DFT results

According to binary-encounter-Bethe (BEB) theory on Hartree-Fock orbitals with an ωB97M-V threshold, gaseous SiCl3(dmae) (name: trichloro(2-dimethylaminoethoxy)silane) (remark: not checked against measurements) has an electron-impact ionization rate constant (Maxwellian EEDF, T_e = 2 eV) of 4.2e-16 m³/s, an electron-impact ionization rate constant (Maxwellian EEDF, T_e = 3 eV) of 3.7e-15 m³/s, an electron-impact ionization rate constant (Maxwellian EEDF, T_e = 5 eV) of 2.7e-14 m³/s and an electron-impact ionization rate constant (Maxwellian EEDF, T_e = 10 eV) of 1.5e-13 m³/s.
According to HSE06 on r²SCAN geometries, a Zn atom (bonded to 4 O; to 5 O without the defect; 2.47 Å from the defect) at an O vacancy (charge 0; the missing O was bonded to 2 In and 2 Zn; nearest metals In at 2.1 Å, In at 2.1 Å, Zn at 2.5 Å, Zn at 2.6 Å and Ga at 3.7 Å) in low-density a-InGaZnO4 (ρ = 5.24 g/cm³) (remark: such values missed their lab check; a learned potential made the glass; includes a lasting rearrangement of the glass) has a ⁶⁷Zn quadrupole coupling C_Q (eQV_zz/h) of 22.0 MHz.
According to HSE, an N vacancy complexed with added fluorine near the interface of a Si3N4 film with its Si(001) substrate (Si side of interface 1, d = 0.1 Å) (remark: one site in one model; this method missed its lab check) has a Fermi energy relative to the Si VBM at which charge states +2 and +1 are equally stable of 0.04 eV and a Fermi energy relative to the Si VBM at which charge states +1 and 0 are equally stable of 0.09 eV.
According to RPBE ΔSCF on r²SCAN+rVV10 geometries, an F atom (in CF; bonded to C) of reacted CF2 (split into CF (on Ni and Si) and F (on Si)) on bare NiSi(010), in the setting Pnma, whose b is the shortest axis (coverage 0.89 per nm²) (remark: not checked against measurements; the thin slab distorts; the surface is metastable, as it has a lower form; other products may be lower) has a F 1s CLS vs. C-bonded F in gas-phase CF2 (WF of the adsorbate-free surface added) of -5.69 eV.
According to optB88-vdW//rev-vdW-DF2, CH2CHC on Ru/Si-terminated RuSi(110) (CsCl prototype) (remark: the same calculation in rev-vdW-DF2 missed its lab check) has an energy of formation from CH4(g) and H2(g) of 3.32 eV.
According to scalar-relativistic r²SCAN, the isolated neutral S–Co diatomic system (lowest state found, V(r)/(Z_1Z_2e²/4πε_0r)) (remark: not checked against measurements) has a screening function at r = 0.5 Å of 0.0672, a screening function at r = 0.6 Å of 0.0465 and a screening function at r = 0.7 Å of 0.0308.
According to B2GP-PLYP-D3(BJ)//ωB97X-D3(BJ), the gas-phase dissociative electron attachment e⁻ + WO2(OH)(OtBu) → WO2(OH) + OtBu⁻ (remark: not checked against measurements) has a thermodynamic threshold (T = 0 K) of 3.22 eV.
According to r²SCAN+rVV10, tetrakis(ethylmethylamido)hafnium adsorbed on bare W(110) (1.13 nm² cell) (remark: crowded by its periodic images) has an energy change on adsorption of the intact molecule (negative if bound) of -3.84 eV.
At the optB88-vdW//rev-vdW-DF2 level, the reaction Ru(tmm)(CO)3(g) + 4 NH3(g) → Ru(s) + 4 HCN(g) + 3 CO(g) + 7 H2(g) (tmm: trimethylenemethane) (remark: this method missed its lab check, putting depositions too far uphill) shows a ΔE_rxn (electronic) of 10.34 eV, a ΔG_rxn (200 °C, each gas at 1 bar) of 2.76 eV, a ΔG_rxn (300 °C, each gas at 1 bar) of 1.54 eV and a ΔG_rxn (400 °C, each gas at 1 bar) of 0.31 eV.
According to HISS, interstitial H next to interstitial H in monoclinic HfO2 (space group P21/c) (net spin 1 μB at charge -1 and 0 μB at charge -2, in a metastable form at charge -2) (remark: one charge is never the lowest (negative U); the pair isn't bound at some charges; this method missed its lab check) has a charge-state transition level (2−/−) referenced to the VBM of 4.44 eV and a charge-state transition level (2−/−) under the CBM of 2.14 eV.
At the LAK ΔSCF on r²SCAN geometries level, an O atom (neighbours In at 2.14 Å (which has 6 O), In at 2.21 Å (5 O), In at 2.27 Å (5 O), In at 2.36 Å (5 O); 1.92 Å from the defect) at an O vacancy (charge +2; the missing O was bonded to 2 In and 1 Zn; nearest metals In at 1.9 Å, Zn at 2.0 Å, In at 2.2 Å, In at 3.0 Å and In at 3.2 Å) in amorphous ternary oxide containing indium and zinc in a mole ratio of 5 to 1 (remark: not checked against measurements; a learned potential made the glass; the structure isn't a minimum in HSE06; without the cell's charged background, about 0.2 eV higher per unit of positive charge) shows an oxygen 1s core-level binding energy minus its mean value in the film without defects of 0.42 eV.
According to r²SCAN, an O atom (bonded to 3 In and 1 Zn; 3.23 Å from the defect) at an O vacancy holding two H (charge +2; as one H on metal and a hydroxyl; the missing O was bonded to 4 In; nearest metals In at 2.1 Å, In at 2.2 Å, In at 2.7 Å, In at 3.1 Å and In at 3.5 Å) in amorphous ternary oxide containing indium and zinc in a mole ratio of 2 to 1 (remark: not checked against measurements; a learned potential made the glass; without the cell's charged background, about 0.2 eV higher per unit of positive charge; with the core hole its sign may differ) has an initial-state O 1s core-level shift (CLS) from the mean O binding energy in the defect-free film of -0.08 eV and an initial-state O 1s core-level binding energy shift relative to the same atom in the defect-free structure of 0.07 eV.